Calculated properties

CoFeNiPt in I-4m2 / r2SCAN+rVV10 (remark: doubtful: it includes the strain energy of another functional's geometry) / formation energy: -0.17 eV per atom
HfNb2P in Cmcm / r2SCAN+SOC (remark: doubtful: it includes the strain energy of another functional's geometry) / formation energy: -0.85 eV per atom
ramsdellite TiO2 in Pnma / MS2 (remark: doubtful: it includes the strain energy of another functional's geometry) / formation energy: -3.20 eV per atom [measured: TiO2 (phase not stated): formation enthalpy -944 kJ/mol (298 K)]
CuNbPtRh in I-4m2 / r2SCAN+D3(BJ)+SOC (remark: doubtful: it includes the strain energy of another functional's geometry) / formation energy: -0.54 eV per atom
CoFe5Hf4Mn2 in C2/m / MACE-MPA-0 (machine-learned potential) / formation energy: -0.34 eV per atom
Ca2CrNbO6 in P21/c / DFT (PBEsol) (remark: not the ground state) / formation energy: -2.82 eV per atom
Fe2Sb3 in R-3c / hybrid DFT (HSE06) (remark: doubtful: it includes the strain energy of another functional's geometry) / formation energy: 0.33 eV per atom
14H-lead diiodide in P3m1, isolated sheet, 1 layer / r2SCAN+rVV10+SOC / formation energy: -0.85 eV per atom
La3YCu4S4Te4 in P1 / DFT (PBEsol) / formation energy: -1.30 eV per atom
Al3B6Co20 in Fm-3m / optB88-vdW (remark: doubtful: it includes the strain energy of another functional's geometry) / formation energy: -0.28 eV per atom
Ge2Sb4Se3Te5 in R3m / hybrid DFT (HSE06) (remark: doubtful: it includes the strain energy of another functional's geometry) / formation energy: -0.10 eV per atom
TiTa2Si6 in C222 / DFT (LDA) (remark: doubtful: it includes the strain energy of another functional's geometry) / formation energy: -0.62 eV per atom